{"formula": "CsVF4", "sg": "P2/c", "xc": "r²SCAN+U", "formation energy from the elements [eV/atom]": -3.22}